First-principles data

| crystal | space group | system | theory | remark | result | experiment |
|---|---|---|---|---|---|---|
| (101) tetragonal diplatinum silicide surface | I4/mmm | outer planes as cut: Si/Pt/Pt/Si at depths of 0.0/0.8/2.5/3.3 Å, axes: 4.0 × 4.0 × 6.0 Å | r²SCAN+rVV10//rev-vdW-DF2 | not checked against measurements | E_vac − E_F 4.88 eV | Pt2Si (I4/mmm): work function = 5.6 eV |
| BN | F-43m | in tension along [100], other stresses relaxed | DFT-PBEsol | not checked against measurements; in r2SCAN an instability sets in before the peak | engineering tensile strain at peak stress 45 % | - |
| Zr single atom + V_S(top) + V_S(bottom), same column, in free-standing 1H-MoS2 monolayer | - | - | r²SCAN+rVV10 | not checked against measurements | permeation barrier across the sheet, referenced to the landing site 4.11 eV | - |
| RuF2* → RuF* + F* on Ru(0001) | - | - | harmonic transition-state theory on rev-vdW-DF2 | this method missed its lab check on barriers | log10 of the forward rate coefficient in s⁻¹ at 200 °C 11.4; log10 of the forward rate coefficient in s⁻¹ at 300 °C 11.7; log10 of the forward rate coefficient in s⁻¹ at 400 °C 11.9; common logarithm of the rate constant of the back reaction in s⁻¹ per site, at 300 °C and unit coverages 7.8 | - |
| cubic rhodium | Fm-3m | La replacing Rh at the peak of the γ-surface path for a 1/6[11-2] displacement on (111) | DFT (r2SCAN) | not checked against measurements | E_seg at the site nearest the fault plane, negative for binding -0.476 eV; change in fault energy per 1% of sites, estimated for a dilute random solid solution -31.3 mJ/m² | - |
| decomposition of surface-bound Rh(C2H5) to Rh* and C2H5* on Al/Rh-terminated RhAl (110) | - | - | rev-vdW-DF2 | this method missed its lab check | transition-state energy relative to the adsorbed reactant 0.83 eV | - |
| 4-cation-layer rutile (P42/mnm) GeO2(110) slab in vacuum | - | (2×1) surface cell of 36 Å², 2 H2O adsorbed per side | one-shot HSE06 on r²SCAN+rVV10 orbitals and geometries | not checked against measurements | energy with respect to bulk rutile (P42/mnm) and gas-phase H2O at 0 K -23.4 meV per cation | - |
| tetragonal Pd5AgP | P4/mmm | (111)-oriented single crystal, current direction [1-10], completely diffuse boundary scattering at the surfaces | r²SCAN + a Boltzmann size-effect model | not checked against measurements; its bulk resistivity comes from a calculation that missed its lab check | ρ_film (5 nm, 295 K) 23.4 uOhm cm; ρ_film (10 nm, 295 K) 16.5 uOhm cm; ρ_film (20 nm, 295 K) 12.7 uOhm cm | - |
| aqueous cleavage of the Si-F bond of Si(OSiH3)(OH)2-F (a cluster model of fluorinated SiO2) by OH⁻ | - | 3 additional explicit water molecules, 1 M etchant, associative mechanism | r²SCAN-D4/SMD//B3LYP-D4 | this method missed its lab check | activation free energy at 25 °C (largest rise from the reactants or any earlier minimum) 47.9 kJ/mol; per-bond log10 TST rate (rate in s⁻¹) for 1 M etchant at T = 25 °C 4.4 | - |
| a-SiO2 with an OH site density of 4.1 sites/nm² | - | reaction O-[C5H13O2Si]* + HfCp2Me2 → O-Hf(C5H5)2Me* + [C5H13O2Si]Me (HfCp2Me2 = bis(cyclopentadienyl)dimethylhafnium) at a full inhibitor layer of trimethoxy(propyl)silane (bound by Si(nPr)(OMe)3 + H* → SiC5H13O2* + CH4O; 2.8 per nm²), less one molecule per cell,, cell footprint 1.45 nm², gas pressure set to 10 Pa | transition-state theory on HSE06-D3(BJ)//r²SCAN+rVV10 | not checked against measurements; a higher saddle may lie on the way; from a constrained structure, not a true saddle; one patch of a glass that a learned potential made; the slab has a lower form; with estimated vibrations | base-10 logarithm of the per-site net rate in s⁻¹ at 150 °C, assuming no competing reactions -24.3; base-10 logarithm of the per-site net rate in s⁻¹ at 250 °C, assuming no competing reactions -20.3; base-10 logarithm of the per-site net rate in s⁻¹ at 350 °C, assuming no competing reactions -17.5 | - |
| pašavaite (Pd3Pb2Te2) | - | r2SCAN-relaxed structure, a < c < b | DFT (r2SCAN) | - | areal ballistic conductance for transport normal to the (111) plane 0.219 ×10¹⁵ S/m² | - |
| cubic calcium fluoride | Fm-3m | O_F–H_i pair, most stable geometry for each charge state | DFT (r2SCAN) | the supercell may bias an open shell's anisotropy; not checked against measurements | lowest principal value of the elastic dipole tensor for q = +1, E_F = E_VBM (positive = expansive) 0.6 eV; intermediate principal value of the force dipole tensor (elastic dipole, positive for dilation of the crystal) in the +1 charge state, E_F at the valence band top 3.5 eV; largest elastic dipole eigenvalue at charge +1, Fermi energy at the valence-band maximum (positive if the lattice expands) 8.0 eV | - |
| gas-phase dissociative ionization e⁻ + CF3COMe → CH3C(O)CF2 + F⁺ + 2 e⁻ | - | parent molecule: 1,1,1-trifluoroacetone | CCSD(T)//ωB97X-D3(BJ) | - | thermochemical onset at 0 K 22.36 eV | - |
| a-InGaZnO4 obtained at a quenching rate of 270 K ps⁻¹ | - | In atom (bonded to 5 O at 2.04 to 2.25 Å), undefected host, quenched structure no. 3 | r²SCAN with semicore states | such values missed their lab check, which had only other elements; a learned potential made the glass | ¹¹⁵In nuclear quadrupole coupling constant (C_Q) -227 MHz | - |
| amorphous MoO3 surface bearing 4.1 OH groups per square nanometer, a model of the native oxide on Mo metal | - | reaction Hf(NO3)4 → Hf(NO3)3* + NO3*, cell footprint 1.46 nm², gas pressure set to 10 Pa | transition-state theory on optB88-vdW//r²SCAN+rVV10 | r2SCAN+rVV10 missed its lab check on sticking probabilities; a higher saddle may lie on the way; an unconfirmed saddle; an upper limit; one patch of a glass that a learned potential made; with estimated vibrations | log10 of the forward rate constant from the adsorbed state (s⁻¹) at 250 °C 0.5 | - |
| a-InGaO (In:Ga = 3:1) | - | O atom (bonded to 1 In and 2 Ga; to 2 In and 2 Ga without the defect; 3.65 Å from the defect) at interstitial H (charge -1; as a hydroxyl; nearest metals In at 2.6 Å, In at 2.6 Å, In at 2.7 Å, Ga at 2.8 Å and Ga at 2.9 Å) | DFT (r2SCAN) | not checked against measurements; a learned potential made the glass; it may ionize in a larger cell; metals trap two of the electrons, and in HSE06 such forms are almost never as stable as charge +1; without the cell's charged background, about 0.2 eV higher per unit of positive charge; with the core hole its sign may differ | O 1s XPS binding energy shift (initial-state approximation) referenced to the mean of all O sites in the defect-free film 0.48 eV; change in the atom's initial-state O 1s binding energy on introducing the defect 0.07 eV | - |